Computed values

Q: What does r2SCAN on HSE06 geometries give for Sr on Hf's site next to Ta on Hf's site in HfO2 (Pca21) (charge -2, spin 1/2, about C1 symmetry, nucleus: Hf with 7 O at 1.95 to 2.28 Å, 3.96 Å from the atom with the most spin) (remark: hardly checked against measurements for such a metal; the electron may be partly the host's own; the isotropic part lacks core polarization)?
A: The A_iso(¹⁷⁷Hf) is 6.45 MHz and the ¹⁷⁷Hf dipolar HFC A_dip (A∥ = A_iso + 2A_dip) is 0.46 MHz.